First-principles data

SevenNet-0 (machine-learned potential) run on ScTiNi4Al2 (P4/mmm), silicon at the aluminum position (14-fold site), 1 of 8 replaced finished: substitutional energy = -0.10 eV
DFT (LDA) run on Ba2C2Br (C2/c) (remark: doubtful: the average over energy may be far from the value at the Fermi level itself, and can even change the other way) finished: DOS within ~0.4 eV of EF = 0.366 states/eV per atom
hybrid DFT (HSE06) run on Mg3ZrPt2 (Pmc21), neutral magnesium antisite on the platinum site (next to 5 Mg and 4 Zr), 24 atoms/cell finished: DOS within ~0.4 eV of EF = 0.419 states/eV per atom
r²SCAN+rVV10 run on PbGeAs4Te8 (Cm) finished: average nearest-neighbor distance around Ge (CN = 3) = 2.742 Å, average nearest-neighbor distance around Pb (CN = 3) = 3.024 Å
DFT (PBEsol) run on Zr4Ag(101) slab (I4/mmm), t_film = 9.4 Å finished: computed band-gap energy = 0.00 eV
hybrid DFT (HSE06) run on Cs2CaI4(100) slab (I4/mmm), t_film = 12.1 Å finished: computed band-gap energy = 4.64 eV
GLLB-SC run on HgZn2SSe2 (I-4m2) finished: me* = 0.09 mₑ
DFT (r2SCAN) run on orthorhombic platinum monogermanide(110) slab, t_film = 9.4 Å finished: DOS within ~0.2 eV of EF = 0.405 states/eV per atom
DFT (r2SCAN) run on zircon-type hafnium orthosilicate, sodium at the hafnium position, doped with 25% sodium finished: lattice constant a = 6.591 Å, lattice parameter c = 6.115 Å, ⟨d⟩ from the doped site to its 8 NNs = 2.354 Å, ΔV_atom/V_atom = 3.602 %
HLE16 run on Ga3Al2P5 (C2), (100) surface, 17.2 Å film finished: E_vac − E_CBM = 3.84 eV
hybrid DFT (HSE06) run on Sr3MgIn2, film, in (110) orientation,, ~9 Å thick, outermost In replaced by Al finished: electron work function = 3.08 eV
DFT (PBEsol) run on InAl2BAs4 (R3m), (11-20) surface, 7.9 Å film finished: E_vac − E_CBM = 4.19 eV
hybrid DFT (HSE06) run on MoSTe (P-6m2) finished: computed gap between the highest occupied and lowest unoccupied levels = 0.000 eV
hybrid DFT (HSE06) run on AuAg5Te8 (I-4), neutral Au interstitial, 28-atom cell, from the pure elements (remark: doubtful: it includes the strain energy of another functional's geometry) finished: ΔEf = 0.62 eV
HISS run on KInGe2O6(001) slab (C2/c), t_film = 5.4 Å (remark: doubtful: it includes the strain energy of another functional's geometry) finished: γ_surf = 1.09 J m-2
DFT (r2SCAN) run on Fe2CoPt(100) slab (I-4m2), t_film = 3.6 Å finished: γ_surf = 2.20 J m-2